{"compound": "ScZnInO4", "space_group": "Imma, #74", "system": "manganese-for-scandium substitution, 1 in every 4 substituted", "method": "DFT-PBE", "M_tot per cell [μB]": 3.999, "maximum local spin moment [μB]": 3.640}
{"compound": "HfSSe", "system": "neutral Hf vacancy in a sheet, under +2.4% of biaxial strain in its plane, 36-atom cell", "method": "DFT-PBE", "remark": "doubtful: the moment doesn't fit the electron count, so bands are partly filled on this k-mesh", "M_tot per cell [μB]": 1.525, "maximum local spin moment [μB]": 0.366}